Simulation summary

FeMgSc2 (P4/mmm, tetragonal), +2% biaxial strain in the (001) plane, other dimensions held
functional: TM
remark: doubtful
mean Fermi velocity: 3.161 10⁵ m/s

Ti (P6/mmm, hexagonal)
functional: hybrid DFT (HSE06)
mean Fermi velocity: 2.275 10⁵ m/s

MgIrLi2 (F-43m)
functional: DFT (PBEsol)
remark: doubtful
mean Fermi velocity: 6.097 10⁵ m/s

Ba2ZnAl (Imm2)
functional: SCAN+rVV10
mean Fermi velocity: 3.822 10⁵ m/s

NiAs-type ScTe (P63/mmc)
functional: hybrid DFT (HSE06)
remark: doubtful
mean Fermi velocity: 5.130 10⁵ m/s

LiPdV2 (P4/mmm, tetragonal)
functional: DFT-LDA
remark: doubtful
mean Fermi velocity: 3.230 10⁵ m/s

L12 Ni3Sn (Pm-3m, cubic)
functional: LAK
mean Fermi velocity: 1.508 10⁵ m/s

HgTe (P63/mmc, hexagonal), at 0.5 GPa
functional: vdW-DF2
remark: doubtful
mean Fermi velocity: 2.536 10⁵ m/s